Computed values

Fe6CSi2 in P-62m, spins ferromagnetic by r²SCAN -> heat of formation -0.11 eV per atom
Mo2WN in P63/mmc by PBEsol -> heat of formation -0.08 eV per atom
tetragonal InScB₂N₄ in No. 121 by LDA -> heat of formation -0.73 eV per atom
rhombohedral SrPb₂Sb₂ in No. 166 by mBEEF -> heat of formation -0.50 eV per atom